HSE06 run on missing O atom with N added, near the boundary of amorphous SiO2 on amorphous InGaZnO4 (model 2), in the amorphous SiO2, 1.7 Å away from interface 1 (remark: one site in one model; shallow levels aren't counted) finished: stable charge state at the a-InGaZnO4 VBM = 2 e, stable charge state with the Fermi level at the conduction band minimum of a-InGaZnO4 = -1 e